Simulation summary

formula & symmetry & system & method & remark & result & experiment \\
\hline
MgNd2Cu2 & #127 & -2.4% equibiaxial strain in (001), other strain components zero & DFT-PBEsol & - & net spin moment 1.5 Bohr magnetons per atom & - \\
Nd2FeO4 & #139 & - & SevenNet-0 (machine-learned potential) & - & C44 30.95 GPa; Hill-averaged Poisson ratio 0.335; longitudinal wave velocity of the polycrystalline aggregate 5.578 km/s; transverse elastic wave velocity in the polycrystal 2.780 km/s; Debye temperature Θ_D from the average sound velocity 381.6 K & - \\
BaTiO3 & #221 & lattice fixed to that of SrTiO3 & SevenNet-0 (machine-learned potential) & - & shear modulus (VRH average) 115.8 GPa; E_VRH 295.2 GPa; C11 370.9 GPa; C12 142.0 GPa; C44 116.7 GPa & unstrained BaTiO3 (P4mm): shear modulus = 37 GPa (298 K); unstrained BaTiO3 (cubic, Pm-3m): Young's modulus = 120 GPa (ceramic, above Tc), C11 = 214 GPa, C12 = 140 GPa, C44 = 108 GPa (single crystal, paraelectric phase) \\
ordered Mg0.2Zn0.8O & #119 & under an applied pressure of 5 GPa & DFT (r2SCAN) & - & unit cell dimension a 3.200 Å; c-axis lattice parameter 22.42 Å; D_calc 5.293 g/cm^3; mean nearest-neighbor separation 1.951 Å; smallest first-neighbour distance of zinc 1.956 Å; first-shell Zn bond distance (max.) 1.959 Å & - \\
AgAl5Te8 & #216 & - & DFT-PBE & - & E_form -0.3 eV/atom & - \\
SiGe & Imm2 & - & GFN1-xTB (tight binding) & - & Debye temperature Θ_D from the average sound velocity 335.1 K & - \\
LuAl3O6 & #146 & - & SevenNet-l3i5 (machine-learned potential) & without LO-TO splitting & highest-frequency Γ mode without LO–TO splitting 720 cm⁻¹ & - \\
YScGaN3 & Pm & on the lattice of YScAlN3 & DFT-PBE & - & computed minimum direct energy gap 0.951 eV & - \\